Calculated properties

Formula, Symmetry, Case, Theory, Remark, Result
As2Te3, P-1, "Bi substituting for Te (6-fold site), 1 in 21", MACE-MPA-0+D3(BJ) (machine-learned potential), -, ΔE_sub 0.5 eV
NbAs2, "C2/m, #12", "vanadium-for-niobium substitution, 1 in 16", r2SCAN, -, calculated occupied-unoccupied gap 0.000 eV
(100) SrAg2GeSi surface, "I4mm, #107", 4.4 Å film, HSE06, doubtful: it includes the strain energy of another functional's geometry, surface formation energy 0.9 J/m^2
Fe3Co4, I4/mmm, "(101) surface, 8.3 Å film", r2SCAN, -, magnetic moment 2.3 μB per atom
Cs4BiSbO5, "Cm, #8", -, MACE-MPA-0+D3(BJ) (machine-learned potential), doubtful: the cell and its end members may not have kept one structure, mixing enthalpy with respect to Cm Cs4Sb2O5 and Cm Cs4Bi2O5 -2.192 meV atom⁻¹
La5CS4, I4/m, "(110) surface, 12.9 Å film", HSE06, -, calculated Eg 0.0 eV
ordered Ga0.5Al0.5P0.25Sb0.75, "Pmm2, #25", -, HSEsol, -, calculated Eg 0.8 eV
CdSnS2, "P4/mmm, #123", "Ga_{Sn} defect, 1 in 8", HSE06, doubtful: it includes the strain energy of another functional's geometry, ΔE_sub -0.1 eV
Ta3B2, "P4/mbm, #127", "Fe_{Ta} defect (12-fold site), 1 in 18", r2SCAN, -, ΔE_sub 0.7 eV
Zr3NbC4, Cmmm, "Hf substituting for Zr (site 1 of 2), 1 in 12", r2SCAN, -, average DOS within approximately ±0.4 eV of the Fermi level 0.229 states/eV per atom
Nb2Se3Te, P-6m2, "Cl substituting for Te, 1 in 6", PET-OMat-S (machine-learned potential), doubtful: it includes the strain energy of another functional's geometry, ΔE_sub -1.6 eV
TiAu4, "C2/m, #12", "Ni_{Au} defect, 1 in 24", SevenNet-0 (machine-learned potential), -, ΔE_sub 0.1 eV
Ga4PAs3, P-4m2, "N substituting for P, 1 in 4", LDA, doubtful: it includes the strain energy of another functional's geometry, ΔE_sub 0.8 eV
YScIn2N4, "I4/mmm, #139", "neutral V_{Y} defect, 32-atom cell, from the pure elements", PBEsol, doubtful, defect formation energy 9.1 eV
Mg4Rh3Ni, "R-3m, #166", "neutral V_{Mg} defect (next to 3 Ni and 5 Rh), 32-atom cell, from the pure elements", r2SCAN, -, defect formation energy 3.3 eV
CdInGaO4, Cm, -, MS-PBEl, -, calculated widest band gap in the vicinity of the Fermi level 0.672 eV; calculated occupied-unoccupied gap 0.672 eV
(100) LaZrNbN3 surface, "P21/m, #11", 11.2 Å film, mBEEF, -, average DOS within approximately ±0.2 eV of the Fermi level 0.384 states/eV per atom
(100) tetragonal YOCl surface, -, 3.9 Å film, PBEsol, -, surface formation energy 0.4 J/m^2
Ca2Ni3ZnSi4, "C222, #21", "Pd_{Ni} defect (4-fold site), 1 in 9", PBEsol, -, average DOS within approximately ±0.4 eV of the Fermi level 0.427 states/eV per atom
Sc6AlSn, P4/mmm, "neutral Sn vacancy, 32-atom cell", PBEsol, -, average DOS within approximately ±0.4 eV of the Fermi level 1.494 states/eV per atom
(100) Al6P5Sb surface, "C2, #5", 17.7 Å film, MACE-MPA-0+D3(BJ) (machine-learned potential), -, surface formation energy 1.1 J/m^2
Al7N2As5, "Cm, #8", "Cd_{Al} defect (site 4 of 4), 1 in 14", PBEsol, doubtful: it relaxed to a cell whose proportions differ from the given one's by over 8%, ΔE_sub 1.4 eV
Ga3Al3AsSb5, "Pm, #6", -, PBEsol, -, lattice parameter a 7.420 angstrom; unit-cell parameter b 4.292 angstrom; unit cell dimension c 10.49 angstrom
Ti3AsSe3, P63/m, "(0001) surface, 8.8 Å film", PET-OMat-S (machine-learned potential), -, surface formation energy 0.8 J/m^2